Within DFT-HSE06, CsBiSTe [R3m] is found to have an a of 4.386 Å, a unit-cell parameter c of 25.55 Å, a density of 5.870 g/cc, a mean nearest-neighbour (NN) spacing of 3.099 Å and a shortest interatomic contact of 2.917 Å.

PtV$_8$ [I4/mmm] was studied in DFT-r2SCAN, where its a equals 8.894 Å, its unit-cell parameter c equals 3.044 Å, its density equals 8.310 g/cc, its mean nearest-neighbour (NN) spacing equals 2.553 Å and its shortest interatomic contact equals 2.502 Å.

A substitutional P impurity at the Te site in InSTe [Cmcm] (substitution level 1/12) was studied in DFT-r2SCAN, where its a equals 3.999 Å, its b lattice parameter equals 14.29 Å, its unit-cell parameter c equals 5.531 Å, its average distance from the impurity site to the 4 nearest atoms equals 2.640 Å and its relative variation of the volume per atom equals -1.493 %.

Within DFT-r2SCAN, RbLi2SbBr6 [R-3] is found to have an a of 6.941 Å and a unit-cell parameter c of 24.88 Å.

Within DFT-r2SCAN, AlV$_7$ [Cmmm] is found to have an a of 6.040 Å, a b lattice parameter of 8.589 Å and a unit-cell parameter c of 4.150 Å.

A substitutional La impurity at the Ra site in rock salt radium oxide (substitution level 1/16) was studied in DFT-r2SCAN, where its a equals 5.688 Å, its average distance from the impurity site to the 6 nearest atoms equals 2.531 Å and its relative variation of the volume per atom equals -2.263 %.

Sc substituting for Ti in Ti4Ir7Si6 [Im-3m] (1 in 8) was studied in DFT-r2SCAN, where its a equals 7.898 Å, its average distance from the impurity site to the 12 nearest atoms equals 2.842 Å and its relative variation of the volume per atom equals 0.609 %.

AgBiSn [I4mm] was studied in DFT-PBEsol, where its a equals 3.359 Å, its unit-cell parameter c equals 12.95 Å, its density equals 9.899 g/cc, its mean nearest-neighbour (NN) spacing equals 3.030 Å and its shortest interatomic contact equals 2.989 Å.

A substitutional Au impurity at the Pt site in PtY$_2$ [Pnma] (substitution level 1/8) was studied in DFT-r2SCAN, where its a equals 7.150 Å, its b lattice parameter equals 4.813 Å, its unit-cell parameter c equals 8.830 Å, its average distance from the impurity site to the 7 nearest atoms equals 3.013 Å and its relative variation of the volume per atom equals 0.585 %.

Within DFT-PBEsol, Ce substituting for Ba in Ruddlesden-Popper Ba2ZrO4 [I4/mmm] (1 in 10) is found to have an a of 4.182 Å, a unit-cell parameter c of 13.12 Å, an average distance from the impurity site to the 9 nearest atoms of 2.706 Å and a relative variation of the volume per atom of -1.023 %.

AuBrCa$_2$O$_2$ [R-3m] was studied in DFT-HSE06, where its a equals 3.800 Å, its unit-cell parameter c equals 28.78 Å, its density equals 5.384 g/cc, its mean nearest-neighbour (NN) spacing equals 2.281 Å and its shortest interatomic contact equals 2.010 Å.

Within DFT-r2SCAN, a substitutional Cu impurity at the Co site (site 3 of 3) in B$_4$Co$_3$Fe [Pm] (16.7% Cu doping) is found to have an a of 3.927 Å, a b lattice parameter of 2.998 Å, a unit-cell parameter c of 5.293 Å, an average distance from the impurity site to the 7 nearest atoms of 2.176 Å and a relative variation of the volume per atom of 1.417 %.